compound & space group & functional & result \\
\hline
orthorhombic Ni4Pd5 & #71 & r2SCAN meta-GGA & elastic constant (C11) 277 GPa; elastic constant (C12) 108 GPa; elastic constant (C13) 151 GPa; elastic constant (C22) 269 GPa; elastic constant (C23) 162 GPa; elastic constant (C33) 220 GPa \\
orthorhombic BaHgSnSe4 & #40 & r2SCAN+rVV10 & electrons per atom (filled shells, Ba 5p) 6.0; band centre from the valence band top (filled shells, Ba 5p) -12.26 eV; electrons per atom (filled shells, Hg 5d) 10; band centre from the valence band top (filled shells, Hg 5d) -6.14 eV; electrons per atom (filled shells, Sn 5s) 1.3; band centre from the valence band top (filled shells, Sn 5s) -7.80 eV \\
Sr3MgRu2O9 & P21/c & r2SCAN meta-GGA & nearest neighbours (Ru–O) 1.89 Å; nearest neighbours (Mg–O) 2.04 Å; nearest neighbours (Sr–O) 2.56 Å \\
K2Cu2MnBr6 & C2/m & r2SCAN+U+rVV10 & mean electron effective mass 0.42 electron masses \\